DFT results

According to PBE0-D3(BJ), the gas-phase reaction InEtCl2 → InCl2 + Et has a In-C distance to the leaving ligand in the reactant of 2.145 Å, a total Wiberg-Mayer bond order to the leaving ligand of 0.86, a relaxed force constant of the bond that breaks of 188 N/m, a Bader charge on the leaving ligand in the reactant of -0.23 e and an electronic dissociation energy to unrelaxed fragments of 274 kJ/mol.
At the HSE06 + Boltzmann transport with a constant relaxation time level, RbC8 (rubidium graphite) (Fddd, no. 70) (structure optimized with r2SCAN, axes chosen so that c > b > a) (remark: the same calculation in r2SCAN missed its lab check on Hall coefficients for a constant mean free path; so anisotropic that a polycrystal's value can lie far from the mean) shows an ordinary weak-field Hall coefficient at 295 K (negative if electron-like) (field along a) of -7.65 ×10⁻¹⁰ m³/C, an ordinary weak-field Hall coefficient at 295 K (negative if electron-like) (field along b) of 3.31 ×10⁻¹⁰ m³/C, an ordinary weak-field Hall coefficient at 295 K (negative if electron-like) (field along c) of 2.46 ×10⁻¹⁰ m³/C and an ordinary weak-field Hall coefficient at 295 K (negative if electron-like) (averaged over directions) of -0.624 ×10⁻¹⁰ m³/C.